Simulation summary

[r²SCAN] monoclinic Ga4Yb (C2/m) (remark: without LO-TO splitting): maximum zone-center phonon frequency (no LO-TO splitting) = 260 1/cm